DFT results

We ran HSE06 on In6 S1 Se1 Te4 (space group Cm, No. 8) (remark: doubtful: it includes the strain energy of another functional's geometry) and found that its excess enthalpy over a mechanical mixture of Cm In6Se5S and Cm In6Te5S is 5.042 meV/atom.